{"compound": "polar orthorhombic (Pca21) HfO2", "system": "(111) film at -3% biaxial strain, uniform polarization reversal with oxygen crossing the cation planes, through Pbcm", "method": "HSE06 on r²SCAN+rVV10 geometries", "remark": "not checked against measurements", "activation barrier for ferroelectric switching [meV per formula unit]": 164.3}
{"compound": "Ca/Si co-substituted wurtzite AlN with cation-site fractions of 12.5% Ca and 12.5% Si", "system": "zero stress, single Al36Ca6Si6N48 SQS, lowest-energy unconstrained switching path found, 48 f.u. reversed", "method": "r²SCAN+rVV10", "remark": "not checked against measurements", "activation barrier for ferroelectric switching [meV per formula unit]": 68.7}
{"compound": "Pca21 Y:ZrO2 (6.25% Y on the cation sublattice, 1.56% compensating V_O on the O sublattice, dopants filling adjacent (001) cation planes in sequence)", "system": "zero stress, Zr30Y2O63 supercell, homogeneous polarization switching via the tetragonal phase", "method": "r²SCAN+rVV10", "remark": "not checked against measurements", "activation barrier for ferroelectric switching [meV per formula unit]": 20.6, "energy of the switched state referenced to the as-built state, dopants staying on the same sites [meV per formula unit]": 7.2}
{"compound": "polar orthorhombic (Pca21) ZrO2 with Te on 3.12% of the cation sites", "system": "stress-free, one quasi-random Zr31TeO64 cell, uniform polarization reversal with the polar and spacer layers swapping roles", "method": "PBEsol", "remark": "not checked against measurements; another path to the same state is lower", "activation barrier for ferroelectric switching [meV per formula unit]": 109.3}